DFT results

Crystal	Space group	Theory	Remark	Formation energy per atom [eV atom⁻¹]
InFeIr2O7	Imma	DFT-PBEsol	not the ground state	-1.03